Calculated properties

- Bi₃InTe₄ (bismuth indium telluride) in Pm: r2SCAN+rVV10 cell volume per atom 33.9 Å^3/atom
- MnGe₂Te₄ in R3̄m: r2SCAN+rVV10 E_exf (no vdW term) 5.16 meV Å⁻²
- NaV3O7 in C2, (20-1) surface: DFT-r2SCAN (remark: may be polar) E_surf 0.78 J m-2
- CaYPt₄Si₄ (calcium yttrium platinum silicide) in P4mm: DFT-r2SCAN crystallographic density D_x 9.82 g/cm3, E_compound − E_competing phases 0 meV per atom, atomisation energy per atom 5.85 eV atom⁻¹, DOS at E_F 0.41 per eV per atom
- Zn₃BeS₄ (zinc beryllium sulfide) in I4̄2m: DD-r2SCANH with spin-orbit coupling calculated bandgap energy 4.60 eV
- Sr-Au compound SrAu₂ in Imma, neutral vacant Sr site, under strontium-rich conditions: DFT (LDA) defect formation enthalpy ΔH_f 3.48 eV
- Al₇W₈TcO₃₂ (aluminum tungsten technetium oxide) in Cm: r2SCANh crystallographic density D_x 7.88 g/cm3, E_compound − E_competing phases 14 meV per atom
- CeHfO4 in C2/c, (010) surface: DFT-r2SCAN (remark: on (010), with the saddle 0.60 eV below the gas) dissociative adsorption barrier of gas-phase H₂O with the functional used in this calculation 0.00 eV